r2SCAN run on (110) BaSr4Ca surface (space group P4/mmm, No. 123), 10.0 Å slab finished: theoretical band gap = 0.00 eV
HSE06 run on D022 TiAl3 (space group I4/mmm), Zr substituting for Al (site 1 of 2), 1 in 27 finished: density of states within about 0.4 eV of the Fermi level = 0.364 states/eV per atom
HSE06 run on (11-20) KScS2 surface (space group R-3m, No. 166), 7.6 Å slab finished: theoretical smallest direct gap = 3.260 eV
HSE06 run on Hf6PdIn2 (space group P-62m, No. 189), neutral interstitial hafnium, supercell size: 27 atoms finished: density of states within about 0.4 eV of the Fermi level = 0.631 states/eV per atom
v2-sregTM run on MnB4 (manganese tetraboride) (space group Pnnm, No. 58) finished: net magnetic moment = 0.12 μB/atom
WC run on Ni2AuIn4, (10-11) film, about 7 Å thick (on the ordered crystal's own axes), with Sn for the outermost In finished: work function = 4.12 eV
r2SCAN run on TaNi3 (space group P6_3/mmc, No. 194), neutral tantalum antisite on the nickel site, supercell size: 24 atoms finished: mean outward shift of the defect site's first shell of neighbours = 0.062 Å, largest shift of a host atom = 0.173 Å
optPBE-vdW run on Mg4CdZnSe6 (space group P2/m), neutral Mg vacancy (site 1 of 2), 24-atom cell, from the pure elements (remark: doubtful: it includes the strain energy of another functional's geometry) finished: formation energy = 3.73 eV
PET-OMat-S (machine-learned potential) run on Nb3WAl2C2 (space group P3m1, No. 156), silicon substituting for carbon (next to 6 Nb), on 1 of 8 sublattice sites finished: substitution energy = 3.06 eV
r2SCAN run on Ba2Sr2RhAu (space group P-4m2) finished: theoretical band gap = 0.00 eV
PBEsol run on α-tellurium dioxide (space group P4_12_12, No. 92), phosphorus substituting for oxygen, doped with 6.25% phosphorus finished: net spin moment of the cell = 1 μB, largest spin moment on one atom = 0.398 μB
PBEsol run on Y2Pd6B (space group P4/mmm, No. 123), neutral palladium vacancy (12-fold site), 36-atom simulation cell, with respect to the elemental phases finished: formation energy = 1.78 eV